Calculated properties

1. La₃UAs₄ (Pm3̄m): PBEsol density 7.319 g/cm³, mean distance to the nearest neighbour 3.003 Å, lattice constant a 6.005 Å, mean distance from U to its 6 nearest neighbours 3.003 Å, mean distance from La to its 6 nearest neighbours 3.003 Å
2. Ag5Te2Se (C2/c): r2SCAN+D3(BJ)-ATM density of states within about 0.4 eV of the Fermi level 0.353 states/eV per atom
3. Fe₂PtAl₃ (P4/mmm), neutral point defect Va_Al (14-fold site), 24-atom supercell, elemental reference states: r²SCAN (remark: doubtful) formation energy 2.97 eV
4. Be3Mn4Si3O12S (P-43n): PET-OMat-S (machine-learned potential) (remark: not the ground state) shear modulus (Hill average) 44.25 GPa, Young's modulus (Hill average) 117.1 GPa, elastic constant C11 159.1 GPa, elastic constant C12 86.03 GPa, elastic constant C44 50.29 GPa, Poisson's ratio (Hill average) 0.323
5. TaCrN (101̄0) (P31m), film thickness 17.5 Å: PBEsol (remark: doubtful: a missing or small moment may come from starting with too little spin, or none) density of states within about 0.2 eV of the Fermi level 0.758 states/eV per atom
6. TaWSe₃Te (P3m1), neutral point defect Se_Ta (next to 6 Se), 36-atom supercell: r2SCAN+rVV10 (remark: doubtful: the cells may differ in a second way, such as a distortion that only some of them made, so their differences needn't come from the stated change) density of states within about 0.4 eV of the Fermi level 0.220 states/eV per atom
7. Mo3VS5Se3 (P3m1), neutral V-on-Mo antisite (site 2 of 3), 36-atom cell, from the pure elements: SevenNet-l3i5 (machine-learned potential) (remark: doubtful: it includes the strain energy of another functional's geometry) formation energy -0.02 eV
8. HfZr₃C₄ (R3̄m), point defect P_C (next to 6 Zr), 1/16 substitution: PBEsol density of states within about 0.4 eV of the Fermi level 0.170 states/eV per atom
9. SnSi₃C₂Ge₂ (Pm), neutral point defect Va_Si (site 5 of 6), 32-atom supercell, elemental reference states: BEEF-vdW (remark: doubtful: it includes the strain energy of another functional's geometry) formation energy 2.09 eV
10. La8PdSn2, (001) film, about 13 Å thick (on the ordered crystal's own axes): PBEsol+SOC density of states within about 0.2 eV of the Fermi level 1.111 states/eV per atom
11. MgPb2SSe2 (P3m1), (11-20) surface, 4.1 Å film: r²SCAN ionization potential 5.41 eV
12. EuZnSbF (P4/nmm), (101) surface, 7.7 Å film: HSE12 (remark: doubtful: this k-mesh is coarse for a metal) electron affinity 2.99 eV
13. MgGaVS₃Se (Cm): MACE-MPA-0 (machine-learned potential) shear modulus (Hill average) 13.71 GPa, Young's modulus (Hill average) 35.43 GPa, highest zone-centre vibration of the computed cell 369.2 cm⁻¹, Poisson's ratio (Hill average) 0.292, longitudinal speed of sound in a polycrystal 3.808 km/s, transverse speed of sound in a polycrystal 2.064 km/s
14. Pt3Al (Pm-3m), (311) surface, 5.8 Å film: r2SCAN+rVV10 (remark: doubtful: the cells may differ in a second way, such as a distortion that only some of them made, so their differences needn't come from the stated change) surface energy 2.38 J/m2
15. TaNb₅C₆ (R32): r²SCAN lattice constant a 6.405 Å, lattice constant c 13.32 Å
16. TiTcCoSn (110) (F4̄3m), film thickness 4.3 Å: r²SCAN (remark: doubtful) mean distance to the nearest neighbour 2.472 Å, distance between the film's outermost nuclei 2.896 Å, shortest distance between two atoms 2.379 Å